Calculated properties

otherwise H-covered Si(001)-2×1, band of the antisymmetric Ge-H stretch of GeH3 bonded to Si (2 modes per cell) at the reacting site after the step Ge2H6(g) → GeH3* + GeH3* (at the two atoms of one dimer (bare Si and bare Sn)), 2.4 nm² cell | rev-vdW-DF2 (remark: the product may have lower forms) | mean length of the stretching bonds: 1.543 Å